DFT results

| Formula | Symmetry | System | Functional | Remark | Result | measured |
|---|---|---|---|---|---|---|
| monoclinic uranium silver thallium selenide (UAg2Tl2Se4) | C2/m | (010) face, film thickness 8.3 Å | BEEF-vdW | doubtful: it includes the strain energy of another functional's geometry | surface formation energy 0.48 J/m² | - |
| tetragonal copper zinc aluminum telluride (Cu2ZnAlTe4) | I-42m | - | GGA-PBEsol | - | electronic DOS in a window of about ±0.4 eV centered on the Fermi energy 0.432 states/eV per atom | - |
| monoclinic iridium indium oxide (IrInO4) | P2/c | neutral missing indium atom, 24-atom simulation cell | r2SCAN meta-GGA | - | electronic DOS in a window of about ±0.4 eV centered on the Fermi energy 0.588 states/eV per atom | - |
| tetragonal Sc-Zr-Ru-Ag compound ScZrRuAg | P4mm | neutral scandium-on-zirconium antisite, 32-atom simulation cell | HSE06 hybrid DFT | - | electronic DOS in a window of about ±0.4 eV centered on the Fermi energy 0.559 states/eV per atom | - |
| tetragonal Y-Pd-In compound Y5PdIn4 | P4/mmm | - | HISS | - | theoretical band gap E_g 0.00 eV | - |
| orthorhombic SnPb4S3Se2 | Imm2 | - | SevenNet-l3i5 (machine-learned potential) | without LO-TO splitting | highest optical phonon frequency at Γ 208 1/cm | - |
| monoclinic KICl2 (001) | C2/c | film thickness 13.0 Å | DFT-LDA | - | theoretical E_g (direct) 2.293 eV | - |
| titanium telluride (Ti3Te4) | - | (110) surface slab, approximately 7 Å thick, with S on the outermost Te sites | r2SCAN meta-GGA | - | magnetic moment 0.29 μ_B/atom | - |
| monoclinic palladium gold telluride (Pd8Au2Te) | C2/m | (110) face, film thickness 7.8 Å | HSE06 hybrid DFT | doubtful: it includes the strain energy of another functional's geometry | surface formation energy 1.30 J/m² | - |
| orthorhombic iron silicide (FeSi2) | Cmce | cadmium dopant on a silicon site (site 2 of 2), 6.25% Cd doping | DFT-LDA | doubtful: the moment doesn't fit the electron count, so bands are partly filled on this k-mesh | net magnetic moment of the simulation cell (spin only) 1.688 Bohr magnetons; highest spin moment of any atom 0.603 Bohr magnetons | - |
| PbRuO3 | P63mc | - | MACE-MPA-0 (machine-learned potential) | - | formation enthalpy -1.11 eV/atom | - |
| trigonal niobium sulfide (NbS) | P3m1 | chromium dopant on a niobium site, site fraction 1/18 | r2SCAN meta-GGA | - | electronic DOS in a window of about ±0.4 eV centered on the Fermi energy 0.555 states/eV per atom; spin polarisation near the Fermi level -1.45 %; net magnetic moment of the simulation cell (spin only) 3.519 Bohr magnetons; highest spin moment of any atom 3.445 Bohr magnetons | - |
| monoclinic Y-Ir-Zn compound Y8IrZn2 (110) | C2/m | film thickness 14.5 Å | r2SCAN meta-GGA | - | average nearest-neighbor distance ⟨d_NN⟩ 2.852 Å; slab thickness d between the centres of the outermost atoms 14.11 Å; shortest interatomic contact 2.696 Å | - |
| La2NSeF | C2/m | (110) surface, 15.1 Å film | HSE06 hybrid DFT | - | ionization energy 4.91 eV | - |
| PtZn3 | I4/mmm | - | r2SCAN meta-GGA | - | electronic DOS in a window of about ±0.2 eV centered on the Fermi energy 0.269 states/eV per atom | - |
| monoclinic SnSi3CGe3 | Pm | bismuth dopant on a germanium site (site 3 of 6), site fraction 1/12 | HSE06 hybrid DFT | - | electronic DOS in a window of about ±0.4 eV centered on the Fermi energy 0.072 states/eV per atom | - |
| Mg6RhAg2 | P-3m1 | neutral Ag-on-Mg antisite (next to 4 Ag, 7 Mg and 3 Rh), 36-atom cell | r2SCAN meta-GGA | - | electronic DOS in a window of about ±0.4 eV centered on the Fermi energy 0.348 states/eV per atom | - |
| cubic Mg-Ti-Ir-Rh compound MgTiIrRh | F-43m | silver dopant on a rhodium site, site fraction 1/8 | r2SCAN meta-GGA | - | a-axis lattice constant 6.171 Å; ⟨d⟩ from the doped site to its 8 NNs 2.708 Å; atomic volume change ΔΩ/Ω_0 1.093 % | - |
| cubic strontium aluminum oxide (Sr3AlO) | Pm-3m | - | r2SCAN meta-GGA | - | electronic DOS in a window of about ±0.4 eV centered on the Fermi energy 0.665 states/eV per atom | - |
| arsenopyrite-type FeAsSe (100) | - | film thickness 10.7 Å | HISS | - | ionization energy 5.65 eV | - |
| tetragonal Rh-Mg-In-Ga compound Rh6Mg4InGa | I4/mmm | - | HSE06 hybrid DFT | - | theoretical band gap E_g 0.00 eV | - |
| orthorhombic molybdenum cobalt nickel silicide (MoCoNi2Si5) | Imm2 | (100) face, film thickness 5.7 Å | HSE06 hybrid DFT | - | electronic DOS in a window of about ±0.2 eV centered on the Fermi energy 0.217 states/eV per atom | - |
| orthorhombic ZnSiN2 | - | manganese dopant on a zinc site, site fraction 1/8 | r2SCAN meta-GGA | - | theoretical maximum gap around the Fermi energy 2.767 eV; theoretical HOMO-LUMO gap 2.767 eV | - |
| orthorhombic magnesium vanadium oxide (Mg3V2O8) | Cmce | hafnium dopant on a vanadium site, site fraction 1/4 | HSE06 hybrid DFT | - | theoretical maximum gap around the Fermi energy 3.581 eV; theoretical HOMO-LUMO gap 0.054 eV; net magnetic moment of the simulation cell (spin only) 1 Bohr magnetons; highest spin moment of any atom 0.383 Bohr magnetons | undoped Mg3V2O8 (Cmce): optical gap 3.85 eV (fundamental absorption boundary, optical absorption) |
| hexagonal Hf-Zr compound Hf2Zr7 (10-10) | P-62m | film thickness 22.4 Å | r²SCAN+SOC | - | workfunction 4.20 eV | - |
| MgZn5Se2Te4 | P3m1 | - | mTASK | - | theoretical maximum gap around the Fermi energy 2.203 eV; theoretical HOMO-LUMO gap 2.203 eV | - |
| BaPdO3 | P63mc | (10-10) surface, 14.7 Å film | GGA-PBEsol | - | ionization energy 3.85 eV | - |
| cubic perovskite NiSrO3 | - | - | HSE06 hybrid DFT | doubtful | electronic DOS in a window of about ±0.4 eV centered on the Fermi energy 0.260 states/eV per atom; highest spin moment of any atom 1.034 Bohr magnetons | - |
| monoclinic scandium gallium aluminum nitride (Sc3GaAl2N6) | Cm | - | DFT-LDA | doubtful: it includes the strain energy of another functional's geometry | formation enthalpy -1.68 eV/atom | - |
| hexagonal Nb-Ir-Al compound Nb2IrAl3 | P6_3/mmc | - | PBEsol+DMFT | - | largest lasting magnetic moment of any d shell in the paramagnetic regime 0.077 Bohr magnetons; maximum instantaneous local moment of a d shell 1.746 Bohr magnetons; quasiparticle mass enhancement 1/Z 1.078 | - |
| tetragonal Hf-Rh-Au compound Hf2RhAu3 (110) | P4mm | film thickness 4.9 Å | HSE06 hybrid DFT | - | theoretical band gap E_g 0.00 eV | - |
| rhombohedral Mo2S2SeTe | R3m | neutral tellurium-on-selenium antisite, supercell size: 24 atoms, reference: pure elements | PET-OMAD-S (machine-learned potential) | doubtful: it includes the strain energy of another functional's geometry | defect formation energy 0.66 eV | - |